Calculated properties

gaseous SiCl3(NH2), name: aminotrichlorosilane by ωB97X-D3(BJ) -> length of the shortest bond between central Si and ligand Cl 2.028 angstrom, largest Si–Cl separation between centre and ligand 2.039 angstrom, Si–N distance 1.685 angstrom, min ∠Cl-Si-Cl 107 deg, widest Cl–Si–Cl angle 111 deg, minimum Cl-Si-N angle 108 deg